Relaxed structures from a DFT study of interstitial H in amorphous In-Ti oxide (In:Ti = 5:1)

They can include metastable forms and reference structures, such as a clean host or a free molecule. Learned potentials proposed many of the starting structures, and made any amorphous part.

A periodic cell (HIn50O95Ti10, charge +1), relaxed in r2SCAN:
156
Lattice="12.6087 0 0 0 12.6087 0 0 0 12.6087" pbc="T T T"
In 4.695 3.666 0.075
O 8.54 9.691 0.076
O 10.673 0.125 0.326
In 11.935 2.09 0.287
In 2.7 0.659 0.369
O 0.031 4.167 0.351
O 6.692 7.131 0.364
O 1.065 9.779 0.378
O 11.417 6.941 0.741
O 6.665 3.761 0.769
In 3.064 9.955 0.841
In 12.325 11.326 0.763
O 6.523 0.363 0.901
In 8.658 0.203 1.045
O 0.695 0.621 1.03
O 1.865 6.888 1.225
O 3.963 2.022 1.259
O 4.512 5.579 1.394
O 8.641 2.188 1.639
In 7.979 6.144 1.56
O 11.022 9.88 1.583
In 1.625 4.676 1.67
Ti 9.237 9.682 1.745
O 5.61 9.831 1.893
O 9.886 5.205 1.993
O 3.134 11.91 1.995
In 5.228 11.937 2.082
O 11.398 2.177 2.33
O 8.826 7.973 2.406
In 6.655 2.486 2.461
O 8.667 11.366 2.509
Ti 11.359 6.534 2.702
O 3 9.361 2.928
O 1.646 2.95 2.959
In 9.918 3.372 3.002
O 12.519 5.248 3.035
O 12.58 8.022 3.035
O 0.406 11.011 2.958
Ti 4.78 5.524 3.129
O 6.695 5.886 3.162
O 5.024 3.666 3.304
In 2.15 7.47 3.266
O 5.557 0.948 3.373
In 0.22 1.189 3.439
In 3.564 2.118 3.374
O 2.716 5.373 3.478
Ti 5.103 9.226 3.594
Ti 11.908 9.655 3.564
O 4.493 7.447 3.789
O 7.943 3.387 3.897
In 2.364 11.174 3.859
O 10.035 9.775 4.017
O 4.675 11.048 4.095
O 2.133 0.661 4.286
O 10.505 6.762 4.302
O 6.733 8.977 4.4
In 9.547 11.807 4.527
In 1.091 4.33 4.611
In 8.78 8.042 4.559
O 8.437 0.935 4.723
O 11.535 12.549 4.659
In 7.116 4.963 4.989
O 12.469 2.6 5.067
O 10.093 3.733 5.178
In 5.474 0.083 5.254
O 2.176 7.47 5.334
O 12.444 9.544 5.315
O 5.12 5.33 5.351
O 4.275 1.865 5.519
Ti 8.696 2.493 5.571
O 8.409 6.249 5.869
O 1.869 11.234 6.023
O 0.116 5.54 6.084
In 4.145 7.113 6.066
O 4.328 9.291 6.098
O 2.165 3.437 6.189
In 10.572 5.656 6.172
O 6.896 11.646 6.282
In 2.479 0.913 6.401
In 4.22 3.766 6.381
In 12.293 11.419 6.359
O 7.318 3.342 6.499
In 0.541 7.794 6.514
O 8.544 8.745 6.545
In 6.618 9.54 6.451
Ti 11.736 2.193 6.625
O 10 11.387 6.624
O 9.9 1.806 6.871
O 4.147 12.088 6.874
Ti 3.12 10.244 7.094
O 0.143 0.744 7.179
O 11.172 7.692 7.169
O 3.428 5.592 7.373
O 5.982 7.609 7.398
In 1.376 4.7 7.737
In 10.072 9.502 7.717
O 1.953 8.922 7.772
In 8.041 6.8 7.927
In 9.206 0.153 8.01
O 12.146 3.388 7.973
O 9.845 5.486 8.187
O 11.947 10.32 8.216
In 5.895 12.015 8.199
O 2.434 1.623 8.298
O 4.943 3.349 8.358
O 7.34 1.002 8.459
O 0.797 6.623 8.53
O 6.77 10.117 8.533
In 7.004 3.197 8.563
O 4.042 10.313 8.741
O 6.823 5.372 9.104
In 5.269 8.677 9.139
In 4.362 5.306 9.226
In 11.211 6.868 9.186
O 9.26 8.167 9.246
O 1.33 11.667 9.24
In 0.741 1.062 9.389
O 10.709 1.099 9.376
O 3.695 7.355 9.519
O 9.344 11.161 9.472
O 2.474 4.151 9.552
Ti 1.911 7.83 9.563
O 4.827 0.159 9.776
In 3.81 2.11 9.757
In 10.855 3.281 9.766
O 8.595 3.041 9.929
Ti 0.184 10.237 9.858
H 8.588 2.063 10.016
O 12.292 8.38 10.323
In 8.087 9.724 10.314
In 3.145 11.478 10.272
O 1.93 9.485 10.38
O 11.617 5.209 10.496
O 6.682 8.112 10.522
O 0.064 2.493 10.746
O 2.414 0.982 10.949
In 10.2 12.42 10.923
O 5.423 2.375 11.138
In 1.091 4.465 11.092
In 6.938 6.118 11.149
O 4.934 5.392 11.234
O 1.68 6.685 11.159
O 11.955 11.208 11.15
O 6.498 10.776 11.285
In 6.155 0.262 11.434
O 8.293 0.843 11.554
O 10.319 3.091 11.958
O 8.61 5.271 12.113
In 8.249 3.038 12.228
O 3.837 11.537 12.21
In 3.514 6.586 12.402
O 4.152 8.557 12.379
O 2.705 4.369 12.491
In 10.74 5.155 12.487
In 0.415 7.893 12.462
In 6.219 9.1 12.579

A periodic cell (HIn50O95Ti10, charge +1), relaxed in HSE06:
156
Lattice="12.6087 0 0 0 12.6087 0 0 0 12.6087" pbc="T T T"
In 4.666 3.634 0.068
O 8.531 9.737 0.137
O 10.649 0.123 0.318
In 11.922 2.074 0.317
O 6.732 7.156 0.341
In 2.684 0.629 0.35
O 0.027 4.154 0.351
O 1.044 9.76 0.356
O 6.622 3.683 0.748
O 11.424 6.92 0.745
In 3.032 9.932 0.837
In 12.301 11.307 0.753
O 6.511 0.296 0.896
O 0.681 0.586 0.96
In 8.644 0.203 1.053
O 1.855 6.879 1.221
O 3.897 2.011 1.257
O 4.518 5.582 1.389
O 8.618 2.183 1.643
In 7.994 6.198 1.571
O 11.017 9.881 1.607
In 1.609 4.671 1.675
Ti 9.234 9.715 1.768
O 5.61 9.823 1.902
O 9.881 5.219 1.998
O 3.132 11.888 1.981
In 5.211 11.921 2.09
O 11.389 2.175 2.357
O 8.801 8.013 2.427
In 6.635 2.498 2.477
O 8.707 11.4 2.536
Ti 11.371 6.531 2.702
O 2.998 9.349 2.924
O 0.417 10.964 2.946
O 1.62 2.959 2.996
In 9.88 3.373 2.974
O 12.519 5.255 3.045
O 12.58 8.012 3.04
Ti 4.777 5.509 3.108
O 6.687 5.842 3.128
O 4.983 3.656 3.277
In 2.152 7.461 3.256
O 5.549 0.941 3.364
In 3.541 2.116 3.366
In 0.203 1.25 3.519
O 2.711 5.37 3.454
Ti 5.095 9.214 3.582
Ti 11.921 9.645 3.565
O 4.503 7.434 3.775
In 2.35 11.171 3.838
O 7.913 3.374 3.904
O 10.064 9.798 4.038
O 4.654 11.033 4.087
O 2.126 0.657 4.286
O 10.506 6.79 4.279
O 6.706 8.983 4.396
In 9.603 11.83 4.536
In 1.088 4.357 4.627
In 8.792 8.08 4.561
O 8.553 0.978 4.742
O 11.597 12.525 4.672
In 7.129 4.978 4.975
O 12.453 2.628 5.146
O 10.058 3.803 5.116
In 5.447 0.064 5.232
O 5.126 5.302 5.339
O 2.176 7.421 5.322
O 12.469 9.551 5.31
O 4.263 1.862 5.516
Ti 8.754 2.537 5.572
O 8.393 6.295 5.839
In 4.152 7.089 6.042
O 1.896 11.233 6.027
O 0.098 5.545 6.094
In 10.565 5.694 6.14
O 4.323 9.261 6.099
O 2.168 3.486 6.196
O 6.885 11.654 6.244
In 2.515 0.861 6.4
In 4.216 3.761 6.391
In 6.616 9.551 6.433
In 12.322 11.405 6.376
O 7.387 3.389 6.504
In 0.552 7.8 6.498
O 8.552 8.794 6.522
O 10.03 11.418 6.641
Ti 11.8 2.179 6.715
O 9.964 1.866 6.882
O 4.173 12.07 6.875
Ti 3.13 10.209 7.085
O 0.183 0.721 7.223
O 11.193 7.723 7.164
O 3.458 5.595 7.38
O 6.001 7.619 7.38
In 1.378 4.723 7.739
O 1.961 8.91 7.741
In 10.084 9.516 7.702
In 8.044 6.821 7.909
In 9.235 0.195 8.004
O 12.191 3.375 8.043
O 9.842 5.551 8.137
O 11.952 10.326 8.238
In 5.938 12.048 8.164
O 2.496 1.603 8.28
O 7.363 1.037 8.407
O 4.975 3.365 8.363
In 7.044 3.252 8.542
O 0.797 6.63 8.525
O 6.726 10.129 8.507
O 4.006 10.278 8.73
O 6.861 5.394 9.111
In 5.257 8.655 9.104
In 4.325 5.294 9.247
In 11.216 6.864 9.163
O 9.238 8.202 9.212
In 0.836 1.094 9.426
O 10.655 1.111 9.406
O 1.292 11.683 9.355
O 2.445 4.163 9.546
O 3.68 7.353 9.512
O 9.296 11.192 9.466
Ti 1.904 7.817 9.561
In 3.884 2.065 9.727
O 4.869 0.113 9.768
In 10.876 3.239 9.822
O 8.592 3.05 9.945
Ti 0.153 10.222 9.884
H 8.584 2.077 10.014
O 12.272 8.356 10.321
In 8.044 9.735 10.254
In 3.158 11.456 10.252
O 1.896 9.458 10.351
O 11.591 5.193 10.494
O 6.66 8.118 10.503
O 0.073 2.467 10.775
O 2.48 1.014 10.935
In 10.172 12.404 10.928
In 1.088 4.453 11.102
In 6.934 6.126 11.145
O 5.403 2.337 11.153
O 4.933 5.386 11.232
O 1.679 6.684 11.155
O 11.874 11.134 11.165
O 6.504 10.762 11.289
In 6.171 0.246 11.44
O 8.275 0.85 11.569
O 10.316 3.088 11.989
O 8.588 5.259 12.141
In 8.239 3.033 12.238
O 3.771 11.498 12.192
In 3.506 6.575 12.411
O 4.15 8.537 12.418
O 2.697 4.38 12.503
In 10.728 5.151 12.488
In 0.409 7.874 12.455
In 6.213 9.107 12.58

A periodic cell (HIn50O95Ti10, charge +1), relaxed in r2SCAN:
156
Lattice="12.6087 0 0 0 12.6087 0 0 0 12.6087" pbc="T T T"
In 4.708 3.674 0.052
O 8.516 9.735 0.087
In 11.93 2.096 0.313
O 10.692 0.124 0.351
In 2.684 0.669 0.377
O 0.035 4.176 0.371
O 6.67 7.147 0.362
O 1.056 9.774 0.374
O 6.693 3.737 0.695
O 11.418 6.925 0.762
In 3.05 9.946 0.831
In 12.32 11.324 0.778
O 6.507 0.361 0.918
In 8.662 0.2 1.041
O 0.692 0.629 1.064
O 3.973 2.021 1.247
O 1.878 6.884 1.224
O 4.528 5.584 1.396
In 7.986 6.148 1.53
O 8.623 2.18 1.617
O 11.025 9.842 1.569
In 1.631 4.681 1.669
Ti 9.242 9.686 1.743
O 5.596 9.84 1.883
O 9.887 5.203 2.034
O 3.091 11.896 1.99
In 5.18 11.938 2.059
O 11.371 2.17 2.359
In 6.63 2.449 2.374
O 8.803 7.986 2.397
O 8.723 11.391 2.529
Ti 11.362 6.498 2.706
O 2.994 9.345 2.924
O 1.644 2.959 2.969
In 9.858 3.349 2.988
O 12.606 7.988 3.032
O 0.381 10.983 2.955
O 12.542 5.24 3.054
Ti 4.81 5.507 3.124
O 6.738 5.825 3.153
O 5.046 3.653 3.267
In 2.163 7.45 3.265
O 5.52 0.937 3.361
In 0.238 1.241 3.447
In 3.556 2.149 3.358
O 2.74 5.358 3.481
Ti 5.084 9.223 3.573
Ti 11.922 9.602 3.561
O 4.518 7.437 3.789
O 7.891 3.205 3.944
In 2.321 11.162 3.853
O 10.062 9.753 4.013
O 4.617 11.03 4.085
O 2.141 0.66 4.291
O 10.517 6.781 4.306
O 6.722 9.001 4.384
In 8.771 8.027 4.54
In 9.681 11.805 4.472
In 1.112 4.355 4.636
O 11.599 12.585 4.682
O 8.386 0.744 5.031
In 7.145 4.89 4.976
O 12.461 2.65 5.084
In 5.266 0.094 5.216
O 10.019 3.74 5.164
O 5.147 5.3 5.347
O 2.189 7.444 5.337
O 12.473 9.544 5.313
O 4.219 1.905 5.511
Ti 8.678 2.46 5.641
O 8.38 6.251 5.842
H 7.579 12.242 5.854
O 1.887 11.241 6.033
O 0.112 5.544 6.104
In 4.159 7.091 6.058
O 4.341 9.289 6.114
O 6.816 11.657 6.138
O 2.166 3.445 6.223
In 10.564 5.661 6.157
In 2.413 0.963 6.417
In 4.237 3.77 6.429
In 6.601 9.454 6.437
In 12.316 11.408 6.382
In 0.549 7.782 6.516
O 8.551 8.757 6.513
O 7.371 3.347 6.574
O 10.008 11.402 6.629
Ti 11.775 2.22 6.66
O 9.951 1.864 6.932
O 4.158 12.111 6.906
Ti 3.111 10.229 7.109
O 0.18 0.749 7.16
O 11.184 7.708 7.173
O 3.451 5.588 7.385
O 5.969 7.593 7.407
In 10.074 9.505 7.704
In 1.383 4.7 7.774
O 1.964 8.922 7.763
In 8.035 6.767 7.926
O 12.172 3.387 8.024
In 9.307 0.197 8.079
O 9.841 5.521 8.153
O 11.952 10.318 8.225
In 5.867 12.029 8.23
O 7.357 0.929 8.326
O 2.417 1.618 8.331
O 5.006 3.325 8.376
O 6.752 10.145 8.447
O 0.808 6.628 8.536
In 7.083 3.127 8.675
O 4.035 10.33 8.754
O 6.775 5.423 9.111
In 5.258 8.69 9.147
In 4.434 5.315 9.22
In 11.208 6.862 9.187
O 9.242 8.18 9.225
O 1.305 11.679 9.274
O 10.845 1.041 9.4
In 0.698 1.076 9.42
O 3.698 7.354 9.522
O 9.356 11.158 9.478
O 2.509 4.159 9.572
Ti 1.914 7.816 9.589
O 4.81 0.177 9.798
In 3.802 2.137 9.766
In 10.759 3.262 9.799
Ti 0.172 10.231 9.878
O 8.636 3.212 9.962
O 12.285 8.37 10.335
In 8.087 9.734 10.294
In 3.127 11.501 10.285
O 1.926 9.485 10.377
O 11.607 5.208 10.499
O 6.685 8.133 10.511
O 0.044 2.516 10.779
O 2.406 0.998 10.965
In 10.194 12.419 10.952
O 5.453 2.371 11.123
In 1.079 4.448 11.095
In 6.96 6.129 11.147
O 4.946 5.4 11.246
O 1.678 6.685 11.168
O 6.464 10.763 11.228
O 11.934 11.179 11.176
In 6.149 0.248 11.449
O 8.292 0.745 11.581
O 10.314 3.089 12.022
In 8.227 2.991 12.054
O 8.626 5.339 12.152
O 3.846 11.546 12.221
In 3.524 6.583 12.398
O 4.145 8.562 12.366
O 2.711 4.366 12.493
In 10.731 5.145 12.491
In 0.404 7.884 12.474
In 6.213 9.11 12.564

A periodic cell (HIn50O95Ti10, charge +1), relaxed in HSE06:
156
Lattice="12.6087 0 0 0 12.6087 0 0 0 12.6087" pbc="T T T"
In 4.686 3.646 0.045
O 10.668 0.122 0.339
In 11.917 2.08 0.339
O 6.727 7.19 0.341
O 8.456 9.825 0.253
In 2.665 0.638 0.355
O 0.036 4.162 0.373
O 1.036 9.756 0.355
O 6.659 3.658 0.674
O 11.43 6.905 0.772
In 3.026 9.923 0.819
In 12.293 11.305 0.765
O 6.495 0.297 0.9
In 8.645 0.187 1.049
O 0.676 0.595 1.007
O 3.907 2.012 1.237
O 1.873 6.879 1.219
O 4.544 5.596 1.391
In 8.01 6.207 1.544
O 8.607 2.165 1.635
O 11.014 9.861 1.61
In 1.62 4.678 1.672
Ti 9.235 9.733 1.835
O 5.585 9.836 1.889
O 9.892 5.212 2.044
O 3.094 11.875 1.971
In 5.166 11.925 2.059
O 11.37 2.17 2.384
In 6.626 2.462 2.395
O 8.798 8.008 2.442
O 8.755 11.455 2.598
Ti 11.374 6.495 2.714
O 2.994 9.333 2.918
O 0.401 10.943 2.949
O 1.626 2.968 2.999
In 9.834 3.35 2.968
O 12.6 7.984 3.043
O 12.549 5.25 3.065
Ti 4.813 5.496 3.101
O 6.739 5.784 3.122
O 5.015 3.645 3.235
O 5.509 0.936 3.34
In 3.54 2.147 3.342
In 2.166 7.442 3.254
In 0.226 1.287 3.51
O 2.742 5.356 3.455
Ti 5.074 9.214 3.556
Ti 11.933 9.601 3.562
O 4.53 7.425 3.776
In 2.319 11.162 3.831
O 7.875 3.201 3.96
O 10.083 9.776 4.033
O 4.6 11.021 4.077
O 2.138 0.656 4.287
O 10.525 6.784 4.301
O 6.694 9.013 4.373
In 9.719 11.835 4.502
In 1.118 4.374 4.648
In 8.796 8.049 4.556
O 11.648 12.561 4.688
In 7.162 4.911 4.966
O 8.446 0.78 5.076
O 12.458 2.668 5.148
O 9.995 3.784 5.122
In 5.252 0.084 5.185
O 5.159 5.274 5.333
O 2.19 7.393 5.321
O 12.483 9.544 5.314
O 4.214 1.899 5.503
Ti 8.717 2.498 5.649
O 8.37 6.286 5.837
H 7.581 12.284 5.833
In 4.165 7.066 6.033
O 1.91 11.238 6.036
O 0.105 5.538 6.114
In 10.565 5.673 6.139
O 4.335 9.259 6.114
O 6.822 11.693 6.103
O 2.181 3.481 6.227
In 2.444 0.922 6.413
In 4.245 3.763 6.431
In 6.592 9.464 6.409
In 12.344 11.394 6.394
In 0.56 7.776 6.496
O 8.553 8.825 6.477
O 7.433 3.39 6.586
O 10.051 11.423 6.646
Ti 11.83 2.209 6.727
O 10.004 1.909 6.936
O 4.184 12.097 6.89
Ti 3.114 10.194 7.095
O 0.21 0.727 7.186
O 11.206 7.715 7.168
O 3.491 5.584 7.392
O 5.987 7.604 7.391
O 1.973 8.9 7.723
In 10.1 9.499 7.67
In 1.401 4.708 7.777
In 8.029 6.772 7.922
In 9.332 0.228 8.064
O 12.219 3.369 8.076
O 9.842 5.563 8.124
O 11.96 10.306 8.242
In 5.89 12.083 8.186
O 7.383 0.957 8.302
O 2.456 1.583 8.317
O 5.035 3.331 8.373
O 6.685 10.169 8.401
O 0.812 6.62 8.531
In 7.119 3.162 8.664
O 3.987 10.304 8.741
O 6.79 5.44 9.124
In 5.223 8.669 9.107
In 4.43 5.302 9.236
In 11.224 6.842 9.166
O 9.202 8.214 9.168
O 10.82 1.044 9.424
In 0.75 1.1 9.446
O 1.249 11.691 9.39
O 3.68 7.342 9.515
O 9.312 11.194 9.462
O 2.501 4.156 9.572
Ti 1.903 7.794 9.589
In 3.838 2.113 9.744
O 4.836 0.145 9.787
In 10.771 3.229 9.847
Ti 0.134 10.207 9.905
O 8.644 3.226 9.979
In 8.005 9.759 10.148
O 12.257 8.336 10.333
O 1.883 9.452 10.341
In 3.124 11.498 10.258
O 11.594 5.191 10.503
O 6.655 8.148 10.48
O 0.047 2.5 10.803
O 2.446 1.025 10.951
In 10.164 12.403 10.953
O 5.421 2.345 11.126
In 1.082 4.429 11.105
O 4.95 5.4 11.249
In 6.957 6.147 11.153
O 1.679 6.683 11.165
O 6.489 10.765 11.217
O 11.842 11.093 11.191
In 6.167 0.248 11.439
O 8.282 0.76 11.596
In 8.229 2.988 12.067
O 10.313 3.09 12.055
O 8.609 5.334 12.181
O 3.774 11.508 12.193
In 3.524 6.58 12.405
O 4.161 8.548 12.399
O 2.71 4.384 12.504
In 10.725 5.143 12.495
In 0.399 7.864 12.469
In 6.236 9.14 12.566

A periodic cell (HIn50O95Ti10, charge -1), relaxed in r2SCAN:
156
Lattice="12.6087 0 0 0 12.6087 0 0 0 12.6087" pbc="T T T"
In 6.225 9.076 0
In 4.703 3.653 0.098
O 8.483 9.725 0.201
In 2.707 0.66 0.34
In 11.931 2.083 0.298
O 1.05 9.772 0.342
O 10.672 0.13 0.354
O 0.046 4.155 0.368
O 6.68 7.112 0.381
O 6.697 3.715 0.747
O 11.422 6.934 0.779
In 3.052 9.954 0.825
In 12.317 11.325 0.757
O 6.507 0.295 0.896
O 0.701 0.617 1.023
In 8.643 0.179 1.077
O 1.862 6.896 1.216
O 3.915 2.035 1.268
O 4.505 5.556 1.376
In 8.013 6.144 1.565
O 10.98 9.953 1.642
O 8.648 2.157 1.688
In 1.642 4.668 1.661
Ti 9.207 9.705 1.855
O 5.596 9.805 1.913
O 3.147 11.898 1.963
O 9.927 5.187 2.076
In 5.237 11.921 2.112
O 11.415 2.181 2.354
O 8.873 7.942 2.449
In 6.712 2.52 2.5
O 8.603 11.396 2.603
Ti 11.362 6.544 2.747
O 2.992 9.364 2.926
O 0.466 10.991 2.915
O 1.665 2.955 2.957
In 9.941 3.341 3.085
O 12.571 5.3 3.063
Ti 4.763 5.53 3.119
O 6.696 5.871 3.139
O 12.531 8.083 3.067
In 2.115 7.479 3.248
O 5.562 0.979 3.344
O 5.049 3.672 3.301
In 0.208 1.135 3.431
In 3.577 2.12 3.375
O 2.726 5.381 3.449
Ti 5.095 9.212 3.621
Ti 11.88 9.741 3.599
O 4.478 7.449 3.736
In 2.395 11.181 3.849
O 8.024 3.401 3.969
O 9.981 9.776 4.058
O 4.697 11.08 4.086
O 2.118 0.65 4.266
O 10.529 6.723 4.375
O 6.738 8.924 4.396
O 11.497 12.36 4.523
In 1.141 4.311 4.618
In 8.804 8.001 4.601
In 9.426 11.847 4.626
O 8.184 0.929 4.871
O 12.498 2.581 5.016
In 7.058 4.974 4.975
In 5.583 0.132 5.236
O 5.048 5.37 5.298
O 2.147 7.417 5.313
O 12.438 9.56 5.337
O 10.11 3.643 5.354
O 4.262 1.819 5.496
Ti 8.548 2.503 5.742
O 8.389 6.196 5.893
O 4.301 9.279 5.982
O 1.867 11.231 6.021
O 0.136 5.497 6.108
In 4.104 7.097 6.08
O 2.262 3.443 6.183
In 10.579 5.602 6.23
O 6.906 11.544 6.233
O 6.82 3.261 6.27
In 2.474 0.917 6.385
In 4.392 3.703 6.409
In 6.596 9.488 6.447
In 12.261 11.444 6.364
In 0.537 7.79 6.512
O 10.014 1.451 6.585
Ti 11.673 2.246 6.563
O 8.527 8.68 6.596
O 9.994 11.32 6.655
O 4.175 12.068 6.834
Ti 3.142 10.24 7.038
O 0.152 0.776 7.103
O 11.19 7.691 7.191
O 3.482 5.554 7.399
O 5.916 7.634 7.391
H 8.845 3.204 7.489
In 1.425 4.672 7.733
O 2.007 8.884 7.724
In 10.078 9.479 7.74
In 8.043 6.823 7.942
In 9.239 0.153 8.041
O 12.059 3.386 7.972
O 9.851 5.56 8.229
O 11.96 10.304 8.227
In 5.907 12.001 8.158
O 7.345 0.965 8.294
O 2.442 1.601 8.294
O 5.057 3.325 8.435
In 7.214 3.195 8.496
O 0.817 6.615 8.532
O 6.764 10.101 8.535
O 4.033 10.303 8.704
O 6.791 5.471 9.076
In 4.452 5.288 9.223
In 11.229 6.868 9.224
In 5.262 8.681 9.177
In 0.684 1.12 9.338
O 9.266 8.194 9.284
O 1.267 11.707 9.267
O 10.733 1.089 9.353
O 3.706 7.338 9.548
O 9.344 11.164 9.502
O 2.483 4.138 9.554
Ti 1.928 7.821 9.552
O 4.84 0.141 9.741
In 3.831 2.111 9.751
In 10.673 3.298 9.78
Ti 0.162 10.249 9.88
O 8.548 3.297 10.068
In 3.119 11.514 10.213
O 1.921 9.495 10.33
In 8.068 9.736 10.308
O 12.275 8.382 10.351
O 11.602 5.208 10.533
O 6.693 8.101 10.539
O 0.001 2.512 10.729
O 2.397 1.008 10.929
In 10.17 12.471 10.94
In 1.061 4.438 11.073
O 5.351 2.281 11.228
O 4.972 5.365 11.245
In 6.987 6.094 11.155
O 1.676 6.69 11.151
O 11.904 11.202 11.166
O 6.461 10.731 11.28
In 6.127 0.217 11.446
O 8.277 0.741 11.603
O 10.31 3.08 12.044
In 8.219 2.966 12.114
O 8.646 5.353 12.207
O 3.793 11.523 12.157
In 3.519 6.566 12.376
O 4.145 8.545 12.38
O 2.703 4.382 12.465
In 10.742 5.13 12.538
In 0.405 7.872 12.46

A periodic cell (HIn50O95Ti10, charge -1), relaxed in HSE06:
156
Lattice="12.6087 0 0 0 12.6087 0 0 0 12.6087" pbc="T T T"
In 4.676 3.628 0.085
In 2.681 0.634 0.326
In 11.912 2.066 0.338
O 1.027 9.753 0.34
O 8.426 9.813 0.348
O 10.648 0.114 0.351
O 0.039 4.143 0.373
O 6.73 7.162 0.35
O 6.658 3.648 0.71
O 11.431 6.902 0.784
In 3.025 9.926 0.816
In 12.286 11.303 0.762
O 6.492 0.222 0.888
O 0.679 0.583 0.955
In 8.623 0.16 1.08
O 1.858 6.886 1.208
O 3.865 2.016 1.264
O 4.514 5.562 1.362
In 8.025 6.199 1.565
O 8.617 2.14 1.665
In 1.621 4.662 1.667
O 10.98 9.92 1.657
Ti 9.21 9.74 1.925
O 5.564 9.81 1.91
O 3.114 11.877 1.948
O 9.917 5.196 2.078
In 5.188 11.916 2.102
O 11.393 2.179 2.39
In 6.677 2.516 2.479
O 8.85 7.969 2.485
Ti 11.364 6.507 2.745
O 8.678 11.454 2.661
O 2.969 9.356 2.921
O 0.424 10.95 2.937
O 1.637 2.961 2.998
In 9.867 3.33 3.049
O 12.563 5.282 3.078
Ti 4.767 5.516 3.09
O 6.684 5.841 3.096
O 12.549 8.034 3.058
In 2.131 7.464 3.236
O 5.554 0.962 3.334
O 5.003 3.662 3.257
In 3.552 2.121 3.368
O 2.72 5.373 3.419
In 0.197 1.245 3.535
Ti 5.072 9.206 3.596
Ti 11.896 9.668 3.586
O 4.478 7.444 3.705
In 2.35 11.179 3.825
O 7.949 3.381 3.927
O 10.026 9.792 4.075
O 4.644 11.064 4.071
O 2.11 0.647 4.278
O 10.54 6.749 4.361
O 6.701 8.947 4.376
In 1.153 4.353 4.646
In 8.813 8.025 4.606
In 9.532 11.888 4.624
O 11.571 12.466 4.628
O 8.368 0.986 4.901
In 7.072 4.981 4.944
O 12.483 2.655 5.122
In 5.501 0.091 5.206
O 9.996 3.749 5.25
O 5.054 5.356 5.262
O 2.155 7.36 5.301
O 12.457 9.546 5.327
O 4.25 1.82 5.487
Ti 8.584 2.561 5.741
O 8.36 6.249 5.857
O 4.293 9.252 5.993
O 1.891 11.212 6.019
O 0.123 5.503 6.131
In 4.119 7.073 6.055
O 2.289 3.493 6.19
In 10.569 5.615 6.19
O 6.876 11.579 6.189
O 6.835 3.292 6.256
In 2.514 0.874 6.397
In 4.421 3.703 6.404
In 6.591 9.514 6.409
In 12.306 11.408 6.376
In 0.552 7.773 6.495
O 8.531 8.742 6.56
O 10.076 1.601 6.697
Ti 11.793 2.173 6.684
O 10.036 11.36 6.664
O 4.18 12.058 6.844
Ti 3.136 10.196 7.037
O 0.236 0.72 7.163
O 11.219 7.72 7.191
O 3.533 5.553 7.405
O 5.941 7.646 7.362
H 8.851 3.324 7.473
In 1.452 4.679 7.744
O 2.005 8.864 7.694
In 10.102 9.488 7.707
In 8.038 6.843 7.914
In 9.278 0.196 8.037
O 12.143 3.346 8.05
In 5.943 12.057 8.116
O 9.848 5.623 8.17
O 7.381 0.994 8.267
O 2.494 1.582 8.293
O 11.97 10.309 8.252
O 5.09 3.332 8.434
In 7.256 3.237 8.481
O 0.827 6.604 8.533
O 6.693 10.126 8.481
O 3.983 10.27 8.7
O 6.813 5.493 9.085
In 5.235 8.656 9.123
In 4.454 5.275 9.236
In 11.245 6.848 9.194
O 9.227 8.232 9.226
In 0.779 1.134 9.41
O 10.733 1.071 9.401
O 1.236 11.711 9.402
O 3.691 7.327 9.537
O 9.3 11.194 9.478
O 2.479 4.144 9.56
Ti 1.921 7.793 9.56
O 4.875 0.105 9.735
In 3.894 2.082 9.727
In 10.706 3.236 9.838
Ti 0.133 10.22 9.911
O 8.578 3.285 10.069
In 7.998 9.752 10.174
In 3.138 11.494 10.204
O 1.883 9.453 10.31
O 12.246 8.347 10.353
O 11.589 5.184 10.525
O 6.66 8.118 10.503
O 0.02 2.488 10.776
O 2.461 1.032 10.921
In 10.146 12.432 10.95
In 1.063 4.418 11.086
O 5.344 2.253 11.231
O 4.973 5.367 11.246
In 6.982 6.12 11.151
O 1.676 6.686 11.153
O 11.822 11.105 11.189
O 6.489 10.73 11.264
In 6.153 0.211 11.44
O 8.268 0.739 11.614
In 8.216 2.958 12.109
O 10.309 3.076 12.076
O 3.742 11.491 12.15
O 8.625 5.349 12.222
In 3.516 6.562 12.383
O 4.152 8.532 12.407
O 2.695 4.382 12.482
In 10.729 5.125 12.528
In 0.396 7.853 12.461
In 6.235 9.111 12.605
